| compound | space group | method | result |
|---|---|---|---|
| C14H12ClNO | Pc, monoclinic | r2SCAN+rVV10 | elastic constant C46 0.1 GPa |
| AsS | Pbcn | r2SCAN+rVV10 | elastic constant C11 70.8 GPa; elastic constant C12 11.6 GPa; elastic constant C13 24.6 GPa; elastic constant C22 49.6 GPa; elastic constant C23 2.4 GPa; elastic constant C33 37.5 GPa |
| Cs2Li14Pb3O14 | Immm | r2SCAN | elastic constant C11 173 GPa; elastic constant C12 53.9 GPa; elastic constant C13 58.4 GPa; elastic constant C22 126 GPa; elastic constant C23 37.2 GPa; elastic constant C33 143 GPa |
| Ag3TiF7 | R3m, rhombohedral | r2SCAN | elastic constant C11 91.3 GPa; elastic constant C12 53.9 GPa; elastic constant C13 59.0 GPa; elastic constant C33 111 GPa; elastic constant C44 20.5 GPa; elastic constant C14 7.1 GPa |
| Cs3PSe4 | Pnma, orthorhombic | r2SCAN+rVV10 | elastic constant C44 5.1 GPa; elastic constant C55 6.6 GPa; elastic constant C66 5.3 GPa |
| La2SiO4Te | Pbcm | r2SCAN | elastic constant C11 209 GPa; elastic constant C12 86.8 GPa; elastic constant C13 64.8 GPa; elastic constant C22 153 GPa; elastic constant C23 71.6 GPa; elastic constant C33 174 GPa |
| Ba2Ru3B5 | C2, monoclinic | r2SCAN | elastic constant C46 6.4 GPa |
| Sr2MnUO6 | P21/c, monoclinic | r2SCAN+U | elastic constant C11 190 GPa; elastic constant C12 86.4 GPa; elastic constant C13 91.3 GPa; elastic constant C22 176 GPa; elastic constant C23 86.6 GPa; elastic constant C33 178 GPa |
| La2Ru2Ga2B | C2/m, monoclinic | r2SCAN | elastic constant C44 32.4 GPa; elastic constant C55 27.6 GPa; elastic constant C66 41.0 GPa; elastic constant C15 -15.1 GPa; elastic constant C25 1.8 GPa; elastic constant C35 -3.2 GPa |
| CuSn(PO4)2 | P21/m, monoclinic | r2SCAN | elastic constant C46 12.8 GPa |
| Y2Ir4GaSi3 | P-4m2, tetragonal | r2SCAN | elastic constant C11 247 GPa; elastic constant C12 167 GPa; elastic constant C13 147 GPa; elastic constant C33 271 GPa; elastic constant C44 61.8 GPa; elastic constant C66 71.5 GPa |
| MoFe2Ni | P4/mmm, tetragonal | r2SCAN | elastic constant C11 265 GPa; elastic constant C12 231 GPa; elastic constant C13 150 GPa; elastic constant C33 238 GPa; elastic constant C44 153 GPa; elastic constant C66 184 GPa |
| Y2NiSi | P21/m, monoclinic | r2SCAN | elastic constant C46 1.7 GPa |
| SrAu4Sb | F-43m, cubic | r2SCAN | elastic constant C11 120 GPa; elastic constant C12 82.7 GPa; elastic constant C44 20.9 GPa |
| La6Ir2O | P21/c, monoclinic | r2SCAN | elastic constant C11 77.8 GPa; elastic constant C12 42.6 GPa; elastic constant C13 37.3 GPa; elastic constant C22 93.5 GPa; elastic constant C23 38.6 GPa; elastic constant C33 75.3 GPa |
| PtAlSi | F-43m | r2SCAN | elastic constant C11 204 GPa; elastic constant C12 147 GPa; elastic constant C44 58.2 GPa |
| ordered SrIn0.5Ga0.5 | P21/m, monoclinic | r2SCAN | elastic constant C44 31.2 GPa; elastic constant C55 16.6 GPa; elastic constant C66 28.7 GPa; elastic constant C15 1.5 GPa; elastic constant C25 -2.1 GPa; elastic constant C35 4.4 GPa |
| Na5GeAs3 | P21/c, monoclinic | r2SCAN | elastic constant C11 54.9 GPa; elastic constant C12 17.2 GPa; elastic constant C13 23.5 GPa; elastic constant C22 44.2 GPa; elastic constant C23 18.6 GPa; elastic constant C33 48.7 GPa |
| Cs3ZnI5 | Pnma, orthorhombic | r2SCAN+rVV10 | elastic constant C44 5.5 GPa; elastic constant C55 7.0 GPa; elastic constant C66 6.9 GPa |
| C4H6N7NaO2 | P21/c, monoclinic | r2SCAN+rVV10 | elastic constant C11 62.7 GPa; elastic constant C12 10.6 GPa; elastic constant C13 12.4 GPa; elastic constant C22 25.2 GPa; elastic constant C23 18.2 GPa; elastic constant C33 51.2 GPa |
| ordered GeSe0.8S0.2 | C2/m, monoclinic | r2SCAN | elastic constant C44 43.6 GPa; elastic constant C55 56.5 GPa; elastic constant C66 72.5 GPa; elastic constant C15 -8.5 GPa; elastic constant C25 -18.2 GPa; elastic constant C35 27.6 GPa |
| C2H3CuN4 | P21/c, monoclinic | r2SCAN+rVV10 | elastic constant C11 27.5 GPa; elastic constant C12 21.2 GPa; elastic constant C13 15.8 GPa; elastic constant C22 103 GPa; elastic constant C23 60.6 GPa; elastic constant C33 107 GPa |
| RbB3N2H12 | P21/c, monoclinic | r2SCAN | elastic constant C46 -0.8 GPa |
| Y6RhBi2 | P-62m, hexagonal | r2SCAN+rVV10 | elastic constant C11 106 GPa; elastic constant C12 48.4 GPa; elastic constant C13 44.0 GPa; elastic constant C33 101 GPa; elastic constant C44 44.3 GPa |
| Li2WO4 | R-3, rhombohedral | r2SCAN | elastic constant C11 70.1 GPa; elastic constant C12 40.0 GPa; elastic constant C13 26.6 GPa; elastic constant C33 94.1 GPa; elastic constant C44 17.8 GPa; elastic constant C14 0.4 GPa |
| PdGeSb | P21/c, monoclinic | r2SCAN | elastic constant C44 75.3 GPa; elastic constant C55 70.8 GPa; elastic constant C66 21.6 GPa; elastic constant C15 6.0 GPa; elastic constant C25 -1.1 GPa; elastic constant C35 -3.9 GPa |
| Ag2Sn2Te3 | P21/c | r2SCAN+rVV10 | elastic constant C11 57.7 GPa; elastic constant C12 23.5 GPa; elastic constant C13 18.8 GPa; elastic constant C22 71.6 GPa; elastic constant C23 44.5 GPa; elastic constant C33 41.6 GPa |
| La4Cu6MgS10 | P-1, triclinic | r2SCAN | elastic constant C44 45.5 GPa; elastic constant C55 35.7 GPa; elastic constant C66 47.2 GPa; elastic constant C14 0.9 GPa; elastic constant C15 2.4 GPa; elastic constant C16 -2.0 GPa |
| Cs2KPdF6 | I4/mmm, tetragonal | r2SCAN | elastic constant C11 61.5 GPa; elastic constant C12 37.1 GPa; elastic constant C13 17.9 GPa; elastic constant C33 77.8 GPa; elastic constant C44 12.6 GPa; elastic constant C66 27.0 GPa |
| LiTaSiO5 | P21/c, monoclinic | r2SCAN | elastic constant C46 1.2 GPa |
| Sc2FeSnC | P4/mmm | r2SCAN | elastic constant C11 226 GPa; elastic constant C12 38.6 GPa; elastic constant C13 62.0 GPa; elastic constant C33 222 GPa; elastic constant C44 71.2 GPa; elastic constant C66 53.5 GPa |
| BaSr14Mg | Amm2, orthorhombic | r2SCAN | elastic constant C44 3.9 GPa; elastic constant C55 4.9 GPa; elastic constant C66 5.3 GPa |